AgIn3P2Se2 (P-4m2, #115)
functional: r²SCAN+rVV10 and r²SCAN
elastic constant (C11): 99.6 GPa
elastic constant (C12): 33.4 GPa
elastic constant (C13): 52.2 GPa
elastic constant (C33): 81.4 GPa
elastic constant (C44): 21.9 GPa
elastic constant (C66): 13.1 GPa

Ca2CrVO7 (Cm, #8)
functional: r²SCAN+U and HSE06
elastic constant (C44): 39.0 GPa
elastic constant (C55): 45.1 GPa
elastic constant (C66): 30.1 GPa
elastic constant (C15): -7.7 GPa
elastic constant (C25): 22.1 GPa
elastic constant (C35): 5.1 GPa

SrCaCr2O8 (I-4m2, #119)
functional: r2SCAN
elastic constant (C11): 136 GPa
elastic constant (C12): 19.2 GPa
elastic constant (C13): 42.6 GPa
elastic constant (C33): 185 GPa
elastic constant (C44): 29.5 GPa
elastic constant (C66): 3.8 GPa

BaYCuCoO5 (P4mm, #99)
functional: r²SCAN+U and HSE06
elastic constant (C11): 264 GPa
elastic constant (C12): 166 GPa
elastic constant (C13): 69.7 GPa
elastic constant (C33): 128 GPa
elastic constant (C44): 51.1 GPa
elastic constant (C66): 127 GPa

InTe (P-6m2, #187)
functional: r²SCAN+rVV10 and r²SCAN
elastic constant (C11): 56.6 GPa
elastic constant (C12): 18.8 GPa
elastic constant (C13): 10.7 GPa
elastic constant (C33): 27.5 GPa
elastic constant (C44): 9.4 GPa

BiO(NO3) (Aem2, #39)
functional: r²SCAN+rVV10 and r²SCAN
elastic constant (C44): 15.3 GPa
elastic constant (C55): 24.8 GPa
elastic constant (C66): 25.6 GPa

KCeSiS4 (P21, #4)
functional: r²SCAN+rVV10 and HSE06
elastic constant (C44): 11.3 GPa
elastic constant (C55): 15.3 GPa
elastic constant (C66): 14.8 GPa
elastic constant (C15): -10.7 GPa
elastic constant (C25): 1.0 GPa
elastic constant (C35): 0.3 GPa

Sr2ZnP2 (Cmc21, #36)
functional: r²SCAN+rVV10 and r²SCAN
elastic constant (C11): 119 GPa
elastic constant (C12): 36.0 GPa
elastic constant (C13): 31.5 GPa
elastic constant (C22): 67.6 GPa
elastic constant (C23): 42.3 GPa
elastic constant (C33): 74.0 GPa

NaSbP2S6 (P21, #4)
functional: r2SCAN
elastic constant (C44): 14.1 GPa
elastic constant (C55): 11.6 GPa
elastic constant (C66): 11.0 GPa
elastic constant (C15): 2.2 GPa
elastic constant (C25): 0.4 GPa
elastic constant (C35): 2.5 GPa

Ca4MgNi3Si8O24 (C2, #5)
functional: r²SCAN+U and HSE06
elastic constant (C11): 221 GPa
elastic constant (C12): 85.6 GPa
elastic constant (C13): 68.6 GPa
elastic constant (C22): 187 GPa
elastic constant (C23): 70.1 GPa
elastic constant (C33): 284 GPa

BaNiFeF7 (Cc, #9)
functional: r²SCAN+U and HSE06
elastic constant (C44): 44.4 GPa
elastic constant (C55): 31.6 GPa
elastic constant (C66): 27.2 GPa
elastic constant (C15): 2.1 GPa
elastic constant (C25): -0.2 GPa
elastic constant (C35): 3.7 GPa

Ag2In2GeS6 (Cc)
functional: r2SCAN
elastic constant (C46): -4.2 GPa

Sr3Al3NbSi2O14 (P321, #150)
functional: r2SCAN
elastic constant (C11): 165 GPa
elastic constant (C12): 65.1 GPa
elastic constant (C13): 75.8 GPa
elastic constant (C33): 207 GPa
elastic constant (C44): 63.7 GPa
elastic constant (C14): -4.7 GPa

Pb2(BO3)Br (P321)
functional: r2SCAN
elastic constant (C11): 71.5 GPa
elastic constant (C12): 41.9 GPa
elastic constant (C13): 15.5 GPa
elastic constant (C33): 37.3 GPa
elastic constant (C44): 13.2 GPa
elastic constant (C14): -0.1 GPa

MoO3 (Pna21, #33)
functional: r2SCAN
elastic constant (C44): 58.5 GPa
elastic constant (C55): 41.1 GPa
elastic constant (C66): 28.2 GPa

La4Ge3S12 (R3c, #161)
functional: r2SCAN
elastic constant (C11): 75.3 GPa
elastic constant (C12): 43.5 GPa
elastic constant (C13): 35.2 GPa
elastic constant (C33): 94.5 GPa
elastic constant (C44): 23.1 GPa
elastic constant (C14): 2.4 GPa